Calculated properties

Formula	Space group	Method	Remark	Reciprocal of the direction-averaged inverse hole effective mass [m0]
SnCSi$_{22}$	P1	GFN1-xTB (tight binding)	doubtful	0.459